Computed values

With rVV10, we obtain for C26H12Se8 (P-1) a mean atomic volume of 13.6 Å³ per atom.
Calculations on Al$_3$Fe$_2$Ru (P4/mmm) with SevenNet-l3i5 (machine-learned potential) yield an elastic stiffness constant C$_{44}$ of 104.8 GPa, a ν$_{VRH}$ of 0.286, a longitudinal sound speed in the polycrystalline material of 6.832 km s⁻¹, a polycrystalline transverse sound velocity of 3.739 km s⁻¹ and a Debye temperature from elastic constants of 538.3 K.
With HSE03, we obtain for MnAcTeO$_6$ (P$\bar{3}$1m) (remark: not the ground state) a maximum local spin moment of 3.074 μB.
Calculations on Pb$_2$Zn$_3$S$_4$Se (I$\bar{4}$m2) (with the lattice vectors of Zn$_3$Hg$_2$S$_4$Se) with r2SCAN yield an avg. NN distance r$_{NN}$ of 2.415 Å and an average Pb-site bond length (4 nearest neighbors) of 2.751 Å.
With SevenNet-l3i5 (machine-learned potential), we obtain for NiRh$_4$Ru (Amm2) (remark: without LO-TO splitting) a maximum zone-center phonon frequency (no LO-TO splitting) of 243 cm-1.
Calculations on Pd$_5$CoSi$_3$ (I$\bar{4}$m2) with PBEsol yield a compression modulus of 187 GPa.
Calculations on Pb$_5$Cu (P4/mmm) with r2SCAN yield a crystal density of 10.96 g/cm³, an avg. NN distance r$_{NN}$ of 3.179 Å, a lattice parameter a of 3.397 Å, a lattice constant c of 14.45 Å and a Pb-site bond distance averaged over the first neighbor shell of 3.445 Å.
Calculations on ZnPb$_3$SeTe$_3$ (P3m1) with PBEsol yield an E$_f$ of -0.22 eV per atom.